Cl$_{6}$HgInTl [P312], neutral H in an interstitial position, supercell of 27 atoms by r²SCAN -> largest shift of a host atom 1.060 Å
manganese [P6$_{3}$/mmc] by HSE -> density of states within about 0.2 eV of the Fermi level 0.671 states/eV per atom
quadruple perovskite Cu$_{3}$Fe$_{4}$O$_{12}$Sr [Im$\bar{3}$], neutral Fe-site vacancy, 40-atom supercell, referenced to the pure elements by BEEF-vdW (remark: doubtful: it includes the strain energy of another functional's geometry) -> formation energy 4.6 eV
Cs2Cd2SPo2 [C2/m], (010) surface, 7.1 Å film by r2SCAN+rVV10 -> electron affinity 2.8 eV
AgPt$_{2}$Te$_{3}$ [P$\bar{3}$m1], neutral Te-site vacancy, supercell of 36 atoms by GGA-PBEsol (remark: doubtful: the average over energy may be far from the value at the Fermi level itself, and can even change the other way) -> density of states within about 0.4 eV of the Fermi level 0.329 states/eV per atom
BrEu$_{2}$P [R$\bar{3}$m], (11$\bar{2}$0) surface, 8.4 Å thin film by GGA-PBEsol -> surface energy 0.9 J/m²
AgBa [Pnma] by r²SCAN -> density of states within about 0.2 eV of the Fermi level 0.680 states/eV per atom
Ba2GaSnP [P-1, No. 2], neutral point defect V_Ba (3-fold site), 30-site supercell by HSE (remark: doubtful: the moment doesn't fit the electron count, so bands are partly filled on this k-mesh) -> theoretical widest gap near the Fermi level 0.332 eV, theoretical gap between filled and empty levels 0.000 eV, net spin moment of the cell 1 μB, largest spin moment on one atom 0.229 μB